Calculated properties

Q: What does SCAN give for InAlPSb (R3m) (-3.6% biaxial strain in the (0001) plane, other dimensions held)?
A: The density of states within about 0.2 eV of the Fermi energy is 0.116 states/eV per atom.

Task: estimate the BEEF-vdW result for B27 titanium monosilicide (+1% biaxial strain in the (001) plane, other dimensions held).
Answer: density of states within about 0.2 eV of the Fermi energy 0.321 states/eV per atom, strain energy per atom 2.889 meV per atom and direction-averaged in-plane stress σ_ip (positive for tension) 3.427 GPa

Q: What does DFT (PBEsol) give for LaScNi₂Sn₂ (P3̄m1) (+2.25% shear strain between [11-20] and [0001])?
A: The density of states within about 0.2 eV of the Fermi energy is 0.493 states/eV per atom, the strain energy per atom is 1.583 meV per atom and the shear stress is 1.112 GPa.

Task: estimate the HSE06 hybrid DFT result for Zr2OS (P63/mmc).
Answer: density of states within about 0.2 eV of the Fermi energy 0.284 states/eV per atom